First-principles data

hybrid DFT (HSE06) gives the (11-20) surface of ScPtNiGa (P-6m2) (8.3 Å film) (remark: doubtful: it includes the strain energy of another functional's geometry) a surface energy γ of 1.62 J m⁻². HSE06+D3(BJ) gives a neutral Sn vacancy (site 3 of 4) in VSn4S5Se5 (P3m1) (45-atom cell) (remark: doubtful: the cells may differ in a second way, such as a distortion that only some of them made, so their differences needn't come from the stated change) a largest on-site spin moment of 1.837 μ_B. DFT-PBEsol predicts that MnPt$_5$Ni$_6$ (#65) has a heat of formation of -0.11 eV atom⁻¹. hybrid DFT (HSE06) gives the (010) surface of Sc3Hf2ZrN6 (C2/m) (9.5 Å film) (remark: doubtful: the k-mesh, or the interpolation on it, may be too coarse) an E$_{vac}$ − E$_F$ of 2.69 eV. DFT (r2SCAN) gives a FeCoNi$_3$(001) slab (#63) (13.9 Å thick layer) a surface energy γ of 2.56 J m⁻². SCAN+rVV10 gives ordered Na$_{0.25}$Li$_{0.75}$TiIrSn (#215) an orientationally averaged effective hole mass (harmonic average) of 0.777 m0 and a median of the optical transition energies of 3.356 eV. r2SCAN+SOC predicts that the (101) surface of PtTe (P42/mmc) (6.8 Å film) (remark: doubtful: it includes the strain energy of another functional's geometry) has a surface energy γ of 0.53 J m⁻². r2SCAN+D3(BJ) gives a sheet of HfTeSe$_4$ (#12) (3-layer slab) a cleavage energy E$_{cl}$ of 0.34 J m⁻². DFT (r2SCAN) predicts that a β-cobalt(111) slab (6.0 Å thick layer) has a near-Fermi-level density of states (DOS, window half-width ≈ 0.2 eV) of 0.994 states/eV per atom, a spin polarization near the Fermi level of -74.38 %, a largest on-site spin moment of 2.039 μ_B and an element-resolved orbital moment for the most magnetic element of 0.078 μ_B. DFT-PBEsol predicts that Co$_2$Ni$_2$InSb (#187) (remark: not the ground state; without LO-TO splitting) has a highest optical phonon frequency at Γ of 261 cm⁻¹. SevenNet-l3i5 (machine-learned potential) predicts that a $\mathrm{Ag_{Ru}}$ center in Ru$_3$Pt (#194) (1 in every 18 substituted) has a ΔE$_{sub}$ of 1.32 eV. DFT-PBEsol gives the (110) surface of FePt4Zn (P4/mmm) (5.8 Å film) a computed E$_{gap}$ of 0.00 eV. r2SCAN+SOC predicts that TiNb$_5$Ta$_2$C$_6$ (#38) (remark: doubtful: it includes the strain energy of another functional's geometry) has a heat of formation of -0.70 eV atom⁻¹. DFT (r2SCAN) predicts that a SrPdAgSi$_2$(100) slab (#119) (4.3 Å thick layer) has a near-Fermi-level density of states (DOS, window half-width ≈ 0.2 eV) of 0.418 states/eV per atom. DFT (r2SCAN) gives a $\mathrm{Cd_{In}}$ center in ordered In$_{0.25}$Ga$_{0.75}$P$_{0.25}$As$_{0.75}$ (#160) (1 in every 4 substituted) (remark: doubtful: the moment doesn't fit the electron count, so bands are partly filled on this k-mesh) a computed largest eigenvalue gap in the neighborhood of the Fermi level of 0.304 eV and a computed energy gap between occupied and unoccupied states of 0.000 eV. DFT-PBEsol predicts that a $\mathrm{Ag_{Ir}}$ center in Ir$_2$Ni$_8$Zn (#12) (1 in every 6 substituted) has a ΔE$_{sub}$ of 1.11 eV. r2SCAN+SOC predicts that ordered Ga$_{2.5}$Al$_{1.5}$N$_3$P (#8) has a near-Fermi-level density of states (DOS, window half-width ≈ 0.4 eV) of 0.027 states/eV per atom. MS-B86bl gives an IrCu(100) slab (#12) (4.3 Å thick layer) (remark: doubtful: it includes the strain energy of another functional's geometry) a surface energy γ of 1.93 J m⁻². DFT (LDA) gives a (11-20) film of Pt7Ni2 (about 7 Å thick ({211} on the underlying cubic axes), with Pd for the outermost Pt) a computed E$_{gap}$ of 0.00 eV. DFT (r2SCAN) gives Sr$_3$Au$_2$Sn (#123) a K$_0$ of 41 GPa. hybrid DFT (HSE06) predicts that a Ti$_6$CN$_2$O$_3$(100) slab (#12) (6.4 Å thick layer) has a near-Fermi-level density of states (DOS, window half-width ≈ 0.2 eV) of 0.359 states/eV per atom. hybrid DFT (HSE06) gives an ordered InSe$_{0.5}$S$_{0.5}$(110) slab (#31) (7.6 Å thick layer) an average distance from each atom to its closest neighbor of 2.538 angstrom, a slab thickness between the outermost nuclei of 6.832 angstrom and a separation of the closest pair of atoms of 2.459 angstrom. DFT-PBEsol gives Mn2FeGaC (P2/m) (remark: doubtful: it relaxed to a cell whose proportions differ from the given one's by over 8%) a near-Fermi-level density of states (DOS, window half-width ≈ 0.4 eV) of 0.835 states/eV per atom, a spin polarization near the Fermi level of -25.01 % and a largest on-site spin moment of 1.212 μ_B. DFT (r2SCAN) predicts that TiPt$_5$Au$_3$ (#44) has an avg. distance from Au to its 12 NNs of 2.830 angstrom. PBEsol+D3(BJ) gives a $\mathrm{Li_{Se}}^{0}$ center in RbLiSe (#129) (24-atom simulation cell) a net spin magnetic moment per cell of 1 μ_B and a largest on-site spin moment of 0.109 μ_B. DFT (r2SCAN) gives a $\mathrm{Ba_{K}}$ center (8-fold site) in K$_3$NbO$_8$ (#121) (1 in every 12 substituted) a ΔE$_{sub}$ of -0.55 eV. hybrid DFT (HSE06) gives BaYCuSe$_3$ (#11) a heat of formation of -1.83 eV atom⁻¹. PBEsol+D3(BJ) predicts that the (100) surface of BaAg2GaGe (P4/nmm) (9.1 Å film) has a near-Fermi-level density of states (DOS, window half-width ≈ 0.2 eV) of 0.631 states/eV per atom. DFT-PBEsol gives RaZnPF (P4/nmm) a mean atomic volume of 20.8 Å³/atom. SCAN predicts that a $\mathrm{Bi_{Si}}$ center in AlB2-type yttrium disilicide (1 in every 16 substituted) (remark: doubtful: it includes the strain energy of another functional's geometry) has a ΔE$_{sub}$ of 1.76 eV. B1WC gives Sc$_5$CuSe$_2$S$_6$ (#160) (remark: doubtful: it includes the strain energy of another functional's geometry) an E$_{mix}$ (ref. Sc$_5$CuS$_8$ and Sc$_5$CuSe$_8$, both F-43m) of 3.205 meV per atom. AK13 predicts that a $\mathrm{v_{O}}^{0}$ center (next to 2 Hf and 1 Ti) in HfTi$_2$SiO$_8$ (#10) (48-atom simulation cell) has a net spin magnetic moment per cell of 2.001 μ_B and a largest on-site spin moment of 0.410 μ_B.